optB88-vdW//rev-vdW-DF2 gives SiH4* dissociation into SiH3* and H* on Si-terminated Mo3Si(110) with 7.4 preadsorbed Br atoms per nm² (lateral cell area: 1.35 nm²) (remark: not checked against measurements; the layer rearranges into a higher form than its reference, and a lower one may exist; an adsorbed state may be short-lived) an energy change of the surface reaction, each species adsorbed on its own of 0.56 eV.